Simulation summary

compound  space group  system  functional  remark  result
(101) face of alpha-cristobalite SiO2 carrying 4.9 hydroxyls per square nanometre as single silanols  -  C atom (in a molecule with no bond to the surface; bonded to 2 C and N) of intact adsorbed aniline, surface coverage 0.61 nm⁻²  HSE06 ΔSCF on r²SCAN+rVV10 geometries  not checked against measurements  ΔEB(C 1s) relative to C bound to N and 2 C in aniline(g) 0.20 eV
gas-phase reaction Ta(N(CH3)2)5 → TaH(N(CH3)2)4 + CH3NCH2  -  -  r²SCAN+rVV10//PBE0-D3(BJ)  not checked against measurements  reaction enthalpy ΔrH at T = 298 K 165.3 kJ mol⁻¹
nickel monoaluminide  Pm-3m  [100] compression with full transverse and shear relaxation  DFT-r2SCAN  past the first instability in r2SCAN  ΔV/V0 at a compressive strain of 12% -3.5 %; ΔV/V0 at a compressive strain of 14% -4.5 %; ΔV/V0 at a compressive strain of 16% -5.5 %; ΔV/V0 at a compressive strain of 18% -6.6 %; ΔV/V0 at a compressive strain of 20% -7.9 %; ΔV/V0 at a compressive strain of 22% -8.9 %
wurtzite AlN doped with 16.7% Sc on the cation sites, with the dopants aligned in continuous columns along the c axis  -  no applied stress, Al40Sc8N48 supercell, polarization reversed uniformly by way of the layered hexagonal phase  DFT-r2SCAN  -  Ps along c (ΔP/2) 122.4 μC/cm²
bare RuAl (110) substrate  -  F atom (bonded to Ta; F-Ta 1.88 Å) of intact adsorbed TaF5, surface coverage 1.00 nm⁻²  r²SCAN ΔSCF on r²SCAN+rVV10 geometries  not checked against measurements  initial-state part of the F 1s shift (relative to F bonded to Ta in gaseous TaF5, 1.84 Å from its heavy neighbour, after adding the adsorbate-free surface's work function) -2.15 eV
removal of one neutral bromine atom from gaseous GeBr2I⁻ to leave GeBrI⁻  -  -  ωB97M-V//ωB97X-D3(BJ)  not checked against measurements  energy of dissociation at 0 K 3.56 eV
Co(CH3N(CH3)CH2CHN(CH3)CH3) adsorbate on CoSi2(111) with Si termination  -  -  rev-vdW-DF2  -  q_Bader(ads) 0.06 e; change in work function due to adsorption of one adsorbate per 1.12 nm² -2.01 eV; highest harmonic vibrational frequency of the adsorbate 3058 cm^-1
surface reaction cyclo[C(CCH)CCHCHCHCH](ads) → cyclo[C(C)CCHCHCHCH](ads) + CH(ads) on Ru(10-15)  -  -  optB88-vdW//rev-vdW-DF2  the same calculation in rev-vdW-DF2 missed its lab check  ETS − EIS, with the adsorbed reactant as initial state 1.03 eV
amorphous mixed oxide of indium, gallium and zinc in the atomic proportions 2:3:1  -  O atom (bonded to 3 In and 1 Ga at 1.90 to 2.62 Å), quenched structure 2, no defects  HSE06 on r²SCAN geometries  such values missed their lab check; a learned potential made the glass  C_Q (e²qQ/h) of ¹⁷O 4.39 MHz
rhodium  Fm-3m  Li diffusion via vacancies, on the Rh sublattice, in a pair with one Rh vacancy  DFT-r2SCAN  -  net atomic charge of Li from Bader analysis, lowest-energy state 0.85 e; magnetic moment of the lithium atom in the minimum-energy configuration 0.0 μ_B; relaxation volume in the lowest-energy state -6.7 Å^3; closest Li-Rh contact in the lowest-energy structure 2.66 Å
near-interface Si dangling bond (back bonds: 2 Si, 1 O) in SiO2 on Si(001)  -  1.2 Å into the Si from interface 1, total charge 0, reaction: Si• + HF → Si-F + H  r²SCAN+rVV10 + transition-state theory with a kT/h prefactor  one path at one site in one model; the released atom ends up bonded, not free; more than one step, with one saddle converged; not checked against measurements  log10(kf/s⁻¹) with zero-point energy correction at 125 °C 4.6; log10(kf/s⁻¹) with zero-point energy correction at 400 °C 8.2; log10 of the ZPE-corrected reverse rate constant in s⁻¹ at 125 °C -9.8; log10 of the ZPE-corrected reverse rate constant in s⁻¹ at 400 °C -0.3
amorphous In-Ga-Zn oxide (In:Ga:Zn = 4:2:3)  -  O atom (of a hydroxyl; neighbours Zn at 1.96 Å (which has 3 O), In at 2.08 Å (6 O); H at 0.970 Å; 0.97 Å from the defect) at an O vacancy holding two H (charge +2; as one H on metal and a hydroxyl; the missing O was bonded to 3 In and 1 Zn; nearest metals In at 2.0 Å, Zn at 2.1 Å, In at 2.3 Å, In at 2.7 Å and Ga at 3.1 Å)  DFT-r2SCAN  such values missed their lab check; a learned potential made the glass  C_Q (e²qQ/h) of ¹⁷O -6.63 MHz; electric-field-gradient (EFG) asymmetry η 0.63
Ti at the Rh(111)/TiN(111) coincidence interface with N-terminated TiN  -  one solute per 1.00 nm² of interface, lattice-matched at 16:13 surface cells with a 13.9° twist, mismatch strain of -0.4% and -0.4% taken up by TiN  DFT-r2SCAN  not checked against measurements; an idealized interface, with no sites tried inside the TiN; the host has moments that may be an artifact  surface segregation energy E_seg^surf relative to substitution in bulk Rh, solute on the TiN fracture surface (negative if bound) -1.27 eV
gas-phase dissociative ionization e⁻ + In(hmds) → In + hmds⁺ (rearranged) + 2 e⁻  -  hmds: bis(trimethylsilyl)amido  ωB97M-V//ωB97X-D3(BJ)  not checked against measurements  thermochemical threshold Eth(0 K) 9.06 eV
WF6/In0.5Ga0.5As(110), clean surface  -  undissociated, 0.69 molecules/nm²  rev-vdW-DF2//r²SCAN+rVV10  the same calculation in r2SCAN+rVV10 missed its lab check; the alloy is an ordered stand-in  adsorption energy (negative if bound) -0.44 eV
pentamolybdenum trisilicide  I4/mcm  interstitial Mo (Mo(i)), displacing one Si atom from its lattice site  LAK + defect scattering theory  not checked against measurements; less reliable, as a host atom has left its site  Δρ0,avg/c in the dilute limit 117 μΩ cm per at.%
a-InGaZnO4  -  O atom (bonded to 1 In and 2 Ga; 3.00 Å from the defect) at an O vacancy holding one H (charge +1; as H on metal; the missing O was bonded to 2 Ga and 1 Zn; nearest metals Ga at 1.9 Å, Zn at 2.4 Å, Ga at 2.9 Å, Ga at 3.0 Å and In at 3.5 Å)  LAK on r²SCAN geometries  such values missed their lab check; a learned potential made the glass  C_Q (e²qQ/h) of ¹⁷O 3.38 MHz
gaseous AlH3(OMe2)  -  name: (dimethyl ether)trihydridoaluminium  ωB97X-D3(BJ)  -  ZPE correction 2.813 eV
a-Si3N4 (4.3 NH2/nm², 4.3 NH/nm²) vs. a-SiO2 (4.1 OH/nm²)  -  initial uptake of RuO4 with no inhibitor, precursor pressure of 10 Pa  transition-state theory on HSE06-D3(BJ)//r²SCAN+rVV10 (no better than guessing on published processes)  r2SCAN+rVV10 missed its lab check on sticking probabilities; first steps on ideal surfaces, not a film's selectivity; one patch of a glass that a learned potential made; the limits are for a further step that takes 1 s or no time; the slab has a lower form; this approach missed its lab check on selectivity  lower limit of log10(uptake rate on Si3N4 / uptake rate on SiO2) at 150 °C 1.1; lower limit of log10(uptake rate on Si3N4 / uptake rate on SiO2) at 250 °C 0.9; lower limit of log10(uptake rate on Si3N4 / uptake rate on SiO2) at 350 °C 0.8; upper bound on log10(r_Si3N4/r_SiO2) at 150 °C 12.8; upper bound on log10(r_Si3N4/r_SiO2) at 250 °C 12.6; upper bound on log10(r_Si3N4/r_SiO2) at 350 °C 12.6
amorphous mixed oxide of indium, gallium and zinc in the atomic proportions 2:1:2  -  O atom (neighbours Zn at 1.93 Å (which has 5 O), Zn at 1.95 Å (4 O), Zn at 1.97 Å (4 O)), pristine structure from quench run 4, 1 eV line broadening, absolute energy scale set by the measured peak of ZnO  r²SCAN with a full core hole  not checked against measurements; a learned potential made the glass  σ_peak (O K-edge absorption, 1st of 2 peaks) 1.24 Mb; O K-edge absorption cross section at the 2nd of 2 peaks 0.37 Mb
the gas-phase dissociative ionization e⁻ + La(tBu)Cl2 → LaCl2⁺ + tBu + 2 e⁻  -  -  B2GP-PLYP-D3(BJ)//ωB97X-D3(BJ)  not checked against measurements  thermochemical threshold Eth(0 K) 8.48 eV
a-Ga2O3  -  Ga atom (bonded to 5 O; 3.95 Å from the defect) at interstitial H (charge +1; as a hydroxyl; nearest metals Ga at 2.4 Å, Ga at 2.4 Å, Ga at 2.7 Å, Ga at 2.7 Å and Ga at 2.7 Å)  LAK on r²SCAN geometries  such values missed their lab check; a learned potential made the glass  ⁷¹Ga QCC (C_Q) 11.8 MHz
formation of the MnO⁺/OH⁻ ion pair in electron collisions with free MnO(OH) molecules  -  -  PBE0-D3(BJ)//ωB97X-D3(BJ)  not checked against measurements  thermochemical threshold Eth(0 K) 10.61 eV
N interstitial in a stack of monoclinic HfO2(001) between two TaC(001) electrodes  -  2.0 Å from the outermost atomic plane of the electrode at interface 1, 7.5×10¹³ cm⁻²  DFT-HSE06  one site in one model; the defect moves or rebonds away from this site; another form of the defect shifts it differently; only its sign was checked against measurements  change in n-type Schottky barrier height, ΔSBH_n (positive with rising EWF) 0.45 eV